Q: What does RPBE give for the (210) surface of CuGa (space group Pnma)?
A: The surface energy is 0.59 J/m².

Task: estimate the PBEsol result for LaY3O6 (space group #206).
Answer: bulk modulus B 143 GPa